aqueous cleavage of the In-O bond of In(OH)2(H2O)-OGa(OH)2(H2O) (a cluster model of an oxide of In, Ga, Zn or Sn, such as IGZO or ITO) by oxalic acid, 3 further explicit waters, etchant at 1 mol/L, a path on which the metal first binds the new group; PBE0-D3(BJ)/SMD//B3LYP-D4 (remark: this method missed its lab check; the metal has fewer neighbors than in many solids, so may react far more easily than its film; the metal may hold too few waters; ωB97M-V's barriers on metals are below measured ones; forms with a further bridge, which can be much lower, were left out); Gibbs energy of activation at 25 °C taken as the largest increase from the reactants or any preceding minimum 45.4 kJ/mol; log10 of the pseudo-first-order Eyring rate constant per bond in s⁻¹ at 25 °C and 1 mol/L etchant 4.8
aqueous oxidation of the Si-As bond of SiH2(OH)-AsH2 (a cluster model of arsenic-doped silicon) by H2O2 with HF, 3 further explicit waters, etchant at 1 mol/L, its parts already together, an alternative to the lowest path found, multistep oxidation; r2SCAN-D4/SMD//B3LYP-D4 (remark: this method missed its lab check); Gibbs energy of activation at 25 °C taken as the largest increase from the reactants or any preceding minimum 43.5 kJ/mol
In-P bond breaking by H2O in the water-solvated In(OH)2(H2O)-PH2 cluster model of InP, 3 further explicit waters, in pure water, hydrolysis; ωB97M-V/C-PCM//B3LYP-D4 (remark: this method missed its lab check; the metal has fewer neighbors than in many solids, so may react far more easily than its film; the metal may hold too few waters; ωB97M-V's barriers on metals are below measured ones); Gibbs energy of activation at 25 °C taken as the largest increase from the reactants or any preceding minimum 104.6 kJ/mol; log₁₀(k_TST/s⁻¹) per bond (pure H₂O, 25 °C) -5.5
breaking of the Si-O bond in a cluster model of SiO2, Si(OH)2F-OSiH3, on reaction with HF in the aqueous phase, 1 further explicit water, etchant at 1 mol/L, associative path; DLPNO-CCSD(T)/CBS//B3LYP-D4 plus ωB97M-V/SMD solvation (remark: this method missed its lab check); Gibbs energy of activation at 25 °C taken as the largest increase from the reactants or any preceding minimum 65.8 kJ/mol; log10 of the pseudo-first-order Eyring rate constant per bond in s⁻¹ at 25 °C and 1 mol/L etchant 1.3
Ga–N bond cleavage in Ga(OH)F(H2O)-NHGa(OH)2(H2O) (a cluster model of GaN) by HF together with H3O⁺ in aqueous solution, 3 further explicit waters, etchant at 1 mol/L, its parts already together, a path on which the metal first binds the new group; ωB97M-V/C-PCM//B3LYP-D4 (remark: this method missed its lab check; the metal has fewer neighbors than in many solids, so may react far more easily than its film; the metal may hold too few waters; ωB97M-V's barriers on metals are below measured ones; forms with a further bridge, which can be much lower, were left out); Gibbs energy of activation at 25 °C taken as the largest increase from the reactants or any preceding minimum 81.1 kJ/mol; log10 of the Eyring rate constant per bond (s⁻¹) at 25 °C and 1 M preassociated etchant -1.4
wet-etch reaction in which liquid water breaks the Ge-Ge bond of germanium modeled as a Ge(OH)2F-GeH3 cluster, 3 further explicit waters, in pure water, associative path; LC-ωPBE-D3(BJ)/SMD//B3LYP-D4 (remark: this method missed its lab check; ωB97M-V's barriers for Ge and SiGe are far above those from measured etch rates); Gibbs energy of activation at 25 °C taken as the largest increase from the reactants or any preceding minimum 175.2 kJ/mol; log₁₀(k_TST/s⁻¹) per bond (pure H₂O, 25 °C) -17.9
aqueous-phase scission of the Si-C linkage by HF in the Si(OH)3-CH3 cluster representing a low-κ SiCOH dielectric, 2 further explicit waters, etchant at 1 mol/L, an alternative to the lowest path found, associative path; ωB97M-V/C-PCM//B3LYP-D4 (remark: this method missed its lab check); Gibbs energy of activation at 25 °C taken as the largest increase from the reactants or any preceding minimum 181.7 kJ/mol
aqueous cleavage of the Ge-O bond of GeH(GeH3)2-OH (a cluster model of germanium) by water, 3 further explicit waters, in pure water, associative path; ωB97M-V/C-PCM//B3LYP-D4 (remark: this method missed its lab check); Gibbs energy of activation at 25 °C taken as the largest increase from the reactants or any preceding minimum 108.8 kJ/mol; log₁₀(k_TST/s⁻¹) per bond (pure H₂O, 25 °C) -6.3
scission of the Si-N bond of SiF3-N(SiH3)2 (a Si3N4 model cluster) by HF2⁻ in aqueous solution, 4 further explicit waters, etchant at 1 mol/L, an alternative to the lowest path found, associative path; ωB97M-V/C-PCM//B3LYP-D4 (remark: this method missed its lab check; ωB97M-V's Si-N barriers are far below those from measured etch rates); Gibbs energy of activation at 25 °C taken as the largest increase from the reactants or any preceding minimum 32.7 kJ/mol
water-induced Zr–N bond breaking at an oxidized zirconium nitride surface under aqueous conditions (cluster model: ZrF3-NH2), 3 further explicit waters, in pure water, hydrolysis; LC-ωPBE-D3(BJ)/SMD//B3LYP-D4 (remark: this method missed its lab check; the metal has fewer neighbors than in many solids, so may react far more easily than its film; the metal may hold too few waters; ωB97M-V's barriers on metals are below measured ones); Gibbs energy of activation at 25 °C taken as the largest increase from the reactants or any preceding minimum 52.9 kJ/mol; log₁₀(k_TST/s⁻¹) per bond (pure H₂O, 25 °C) 3.5
the aqueous cleavage of the Sn-O bond of Sn(OH)-OSnOH (a cluster model of SnO) by acid hydrolysis with H3O⁺, 3 further explicit waters, etchant at 1 mol/L, hydrolysis; PBE0-D3(BJ)/SMD//B3LYP-D4 (remark: this method missed its lab check; rough, as its top isn't a saddle; the metal has fewer neighbors than in many solids, so may react far more easily than its film; the metal may hold too few waters; ωB97M-V's barriers on metals are below measured ones; forms with a further bridge, which can be much lower, were left out); Gibbs energy of activation at 25 °C taken as the largest increase from the reactants or any preceding minimum 39.1 kJ/mol; log10 of the pseudo-first-order Eyring rate constant per bond in s⁻¹ at 25 °C and 1 mol/L etchant 5.9
the aqueous cleavage of the Si-O bond of SiF3-OSn(OH)3 (a cluster model of a silicate of Sn) by acid hydrolysis with H3O⁺, 3 further explicit waters, etchant at 1 mol/L, an alternative to the lowest path found, associative path; ωB97M-V/C-PCM//B3LYP-D4 (remark: this method missed its lab check; the metal has fewer neighbors than in many solids, so may react far more easily than its film; the metal may hold too few waters; forms with a further bridge, which can be much lower, were left out); Gibbs energy of activation at 25 °C taken as the largest increase from the reactants or any preceding minimum 43.8 kJ/mol